{"compound": "amorphous HfO2 with 6.7 OH per nm²", "system": "reaction [C5H7O2]* + HfCp2Me2 → Me* + [C5H7O2]Hf(C5H5)2Me* (HfCp2Me2 = bis(cyclopentadienyl)dimethylhafnium) at a full inhibitor layer of acetylacetone (enol) (bound by Hacac + OH* → C5H7O2* + H2O; 3.3 per nm²), 1.19 nm² cell, gas at 10 Pa", "method": "transition-state theory on ωB97M-V//r2SCAN+rVV10", "remark": "not checked against measurements; a higher saddle may lie on the way; an unconfirmed saddle; one patch of a glass that a learned potential made; with estimated vibrations", "Arrhenius activation energy at 250 °C, relative to the adsorbed state [eV]": 1.75, "lg(k/s⁻¹) for the reaction starting from the adsorbed state, 250 °C": -5.6, "log10(r_fwd / s⁻¹) per site at 250 °C, reverse reaction neglected": -13.1}
{"compound": "short-circuited Ni(001)/Hf₀.₅Zr₀.₅O₂(001)/Ni(001) capacitor with the film in the ferroelectric Pca2_1 phase", "system": "8 cation planes thick, ordered alloy, fcc Ni strained to fit the film, abrupt single-domain model, polarization counted from cubic fluorite", "method": "LDA on r2SCAN+rVV10 geometries", "remark": "the same calculation in r2SCAN+rVV10 missed its lab check; includes any change in the interface's bonding", "ferroelectric modulation of the electron barrier height (polarisation away from minus towards the electrode) [eV]": -0.15}
{"compound": "α-cristobalite SiO2(101) with 4.9 single silanols per nm²", "system": "O atom (in Cl4HOSi2; bonded to H and Si; accepting an H bond from O, donating an H bond to O) of the adsorbed product of the step O-Si(SiCl3)Cl2* + H2O → O-Si(SiCl3)Cl(OH)* + HCl (earlier: Si2Cl6 binds at O-H and loses Cl as HCl; SiCl3 = trichlorosilyl), coverage 0.61 per nm²", "method": "PBEsol ΔSCF on r2SCAN+rVV10 geometries", "remark": "not checked against measurements; the product may have lower forms", "O 1s XPS peak shift in binding energy, referenced to O with 2 bonded H neighbours in H₂O vapour [eV]": -1.45}
{"compound": "bare Ru(0001)", "system": "(2,4-dimethylpentadienyl)(ethylcyclopentadienyl)ruthenium adsorbed, 1.01 nm² cell", "method": "r2SCAN+rVV10", "remark": "crowded by its periodic images; the adsorbed molecule has a nearly broken bond", "shortest Ru(molecule)–Ru(surface) distance [Å]": 2.60, "shortest distance from the molecule's C to the surface's Ru [Å]": 2.10, "maximum adsorption-induced Ru–C bond stretching in the molecule [%]": 100, "net Bader charge on the adsorbed molecule [e]": -0.73}
{"compound": "dissociation of adsorbed CH₂CCH into adsorbed CHCCH and H on Mo(110)", "method": "harmonic transition-state theory on rev-vdW-DF2", "remark": "this method missed its lab check on barriers", "log10 of the forward rate constant in s⁻¹ at 200 °C": 7.1, "log10 of the forward rate constant in s⁻¹ at 300 °C": 8.1, "log10 of the forward rate constant in s⁻¹ at 400 °C": 8.8, "log10 of the reverse rate constant in s⁻¹ at 300 °C, per site at unit coverages": 4.3}
{"compound": "a-InGaZnO₄ cooled at a rate of 270 × 10¹² K/s", "system": "In atom (bonded to 5 O; 3.03 Å from the defect) at interstitial H (charge -1; as H on metal; nearest metals Ga at 1.7 Å, Zn at 1.8 Å, Zn at 2.6 Å, In at 3.0 Å and Ga at 3.1 Å)", "method": "LAK on r2SCAN geometries", "remark": "such values missed their lab check, which had only other elements; a learned potential made the glass; usually not the lowest form at this charge; the sign means little, as η is near 1", "C_Q(¹¹⁵In) [MHz]": 216}
{"compound": "clean p(2×2)-reconstructed Si(100) surface with asymmetric dimers", "system": "band of the antisymmetric C-H stretch of CH2 bonded to C and N (the lower in wavenumber of 2 such; one mode per cell) at the reacting site after the step Hf(NEtMe)4 → Hf(NEtMe)3* + NEtMe*, 1.2 nm² cell", "method": "DFT-PBEsol", "remark": "the product may have lower forms", "ω_harm [1/cm]": 2867}
{"compound": "anatase TiO2", "space_group": "I41/amd", "system": "Sc on Ti's site, charge -1, atom: O with 2 Ti at 1.90 to 1.91 Å and 1 Sc at 2.12 Å, 2.1 Å from the defect", "method": "DFT-r2SCAN", "QTAIM atomic charge of O in the ground state [e]": -1.18, "O Bader charge variation ΔQ with respect to the perfect lattice [e]": -0.02}
{"compound": "Mo_n cluster (n = 2) on a 4H-SiC(0001) slab with all top Si atoms singly H-terminated", "system": "lowest form found, including any reaction with the surface", "method": "r2SCAN+rVV10", "remark": "it reacts with the surface, and a lower structure may well be missing", "minimum intra-cluster Mo-Mo bond length [Å]": 2.10, "d_min to surface H [Å]": 1.73, "overall charge state of the cluster from Bader charge analysis [e]": 1.25, "net spin magnetization of the cluster by Hirshfeld partitioning [μB]": 0.0, "adhesion energy from a single-point free-cluster reference at the supported geometry (positive if bound) [eV]": 2.78}
{"compound": "zinc-blende-type AlN alloyed with In at a cation fraction of 50%", "system": "stress-free, one quasi-random Al24In24N48 cell", "method": "DFT (LDA)", "remark": "not checked against measurements", "unit-cell parameter a [Å]": 4.633}
{"compound": "Si2=N• dangling bond near the Si₃N₄/Si(001) interface", "system": "4.1 Å into the amorphous Si3N4 from interface 2, total charge 0, reaction: N• + H2 → N-H + H", "method": "DFT-r2SCAN", "remark": "one path at one site in one model; the start was held apart, and is no minimum; the H2 is bound to the site; the released atom ends up bonded, not free; a carrier stays in the bands, so the reacting atoms have another charge; not checked against measurements", "ΔE_rxn [eV]": -0.82}
{"compound": "substitutional Ru impurity at a lattice site 4.5 Å beneath the (0001) surface of Ti", "method": "rev-vdW-DF2", "remark": "this method missed its lab check on pure metals; magnetic, but relaxed without spin", "formation energy of substitutional Ru on the Ti site (referenced to the elemental solids) [eV]": -0.58}
{"compound": "amorphous Al₂O₃ with 7.2 OH/nm²", "system": "reaction Mo(C6H6)2 → Mo(C6H6)* + C6H6 at a full inhibitor layer of acetylacetone (enol) (bound by Hacac + OH* → C5H7O2* + H2O; 3.6 per nm²), 1.11 nm² cell", "method": "HSE06-D3(BJ)//r2SCAN+rVV10", "remark": "not checked against measurements; a higher saddle may lie on the way; from a constrained structure, not a true saddle; one patch of a glass that a learned potential made; the slab has a lower form", "activation energy Ea referenced to the adsorbed state [eV]": 5.14}
{"compound": "cubic tantalum carbide", "space_group": "Fm-3m, No. 225", "system": "Mn on the C site, chemical potentials bounded by the elemental phases or spontaneous vacancy formation, competing compounds not considered", "method": "RPBE on r2SCAN geometries", "remark": "not checked against measurements", "Mn impurity formation energy in the Ta-rich limit, referenced to bulk Mn [eV]": 4.52, "Mn impurity formation energy in the C-rich limit, referenced to bulk Mn [eV]": 4.93}
{"compound": "gas-phase reaction GaMe2(Me-amd) → GaMe2 + Me-amd", "system": "Me-amd: N,N'-dimethylacetamidinato", "method": "a collision-limit estimate on ωB97M-V//PBE0-D3(BJ)", "remark": "not checked against measurements; unsure, as CCSD(T) disagrees", "upper-bound log10 k(p→∞) at 200 °C, with k in s⁻¹": -24.7, "upper-bound log10 k(p→∞) at 300 °C, with k in s⁻¹": -17.0, "upper-bound log10 k(p→∞) at 400 °C, with k in s⁻¹": -11.5}
{"compound": "w-Al₀.₉₁₇Y₀.₀₈₃N with a 180° domain wall on (112̄0)", "system": "the armchair inversion boundary, one random arrangement of 240 sites", "method": "r2SCAN+rVV10", "remark": "not checked against measurements", "DW energy [mJ/m²]": 246, "mean barrier for sideways motion of the flat domain wall by one step [mJ/m²]": 272}
{"compound": "zinc-blende-type Ga₀.₇₅Sc₀.₂₅N alloyed with Y at a cation fraction of 2.08%", "system": "stress-free, one quasi-random Ga35Sc12YN48 cell", "method": "DFT-r2SCAN", "remark": "the same calculation in HSE06 missed its lab check", "calculated energy gap (counting any defect levels) [eV]": 2.7}
{"compound": "amorphous In-Ga-Zn oxide (In:Ga:Zn = 10:1:1)", "system": "O atom (bonded to 3 In and 1 Zn; 2.88 Å from the defect) at an O vacancy holding one H (charge -1; as H on metal; the missing O was bonded to 3 In; nearest metals Ga at 1.6 Å, In at 2.1 Å, In at 2.1 Å, In at 2.2 Å and In at 3.9 Å)", "method": "DFT-r2SCAN", "remark": "such values missed their lab check; a learned potential made the glass; it may ionize in a larger cell; metals trap two of the electrons, and in HSE06 such forms are almost never as stable as charge +1", "C_Q (e²qQ/h) of ¹⁷O [MHz]": 2.75, "electric-field-gradient (EFG) asymmetry η": 0.37}
{"compound": "InGaZnO4 (R3m) with Ge on 11.1% of the Zn sites (1.4×10²¹ cm⁻³)", "system": "crystal with Ga and Zn in separate layers, periodic array of neutral dopants, at the undoped r2SCAN lattice, no spin-orbit coupling", "method": "TASK on r2SCAN geometries", "remark": "not checked against measurements", "EV(doped) − EV(undoped) with the host cores aligned [eV]": -0.175, "unfolded weight at the valence band edge Ev [%]": 73, "Ge contribution to the valence band maximum [%]": 0.1, "shift of the conduction band minimum on doping, referenced to the host atomic cores [eV]": -0.265, "fraction of spectral weight preserved at the conduction band edge [%]": 96, "germanium character of the conduction band edge [%]": 2.7}
{"compound": "F at the Σ5 [001] symmetric tilt grain boundary with (210) boundary plane in fcc Rh", "system": "interstitial, 1.24 solute atoms per nm²", "method": "LAK + Landauer transport", "remark": "the same calculation in r2SCAN missed its lab check on pure metals' clean boundaries; may not be converged", "RA_doped − RA_clean [fΩ m²]": 0.042, "specific resistance [fΩ m²]": 0.344, "mean electron reflection probability [%]": 44.9, "area-normalized Landauer conductance [×10¹⁵ S/m²]": 1.305}
{"compound": "the reaction SiI3* → SiI2* + I* on Si-terminated C49-TiSi2(021) (axes a < c < b)", "method": "harmonic transition-state theory on rev-vdW-DF2", "remark": "this method missed its lab check on barriers; the surface itself rearranges; an adsorbate has partly split; DFT didn't follow the whole path; the saddle is mainly another motion than the bond's breaking", "log10 of the forward rate constant in s⁻¹ at 200 °C": 12.1, "log10 of the forward rate constant in s⁻¹ at 300 °C": 12.1, "log10 of the forward rate constant in s⁻¹ at 400 °C": 12.1}
{"compound": "gas-phase reaction CoF2 → CoF + F", "method": "PBE0-D3(BJ)", "molar reaction enthalpy at 298 K [kJ mol⁻¹]": 521.8, "entropy of reaction at 298 K and 1 bar [J/(mol K)]": 130}
{"compound": "gas-phase reaction SnH(NMe2)3 → Sn(NMe2)3 + H", "method": "CCSD(T)//PBE0-D3(BJ)", "bond strength as the dissociation enthalpy at T = 298 K [kJ mol⁻¹]": 286.0}
{"compound": "reaction of Si(NH₂)₂F-NHSiH₃ (SiN cluster model) with liquid water to break the Si-N bond", "system": "3 further explicit waters, in pure water, associative path", "method": "ωB97M-V/C-PCM//B3LYP-D4", "remark": "this method missed its lab check; ωB97M-V's Si-N barriers are far below those from measured etch rates", "Gibbs free energy barrier at 25 °C (largest rise from the reactants or any preceding minimum) [kJ mol⁻¹]": 69.1, "log10 of the pseudo-first-order Eyring rate constant per bond in s⁻¹ at 25 °C in pure water": 0.7}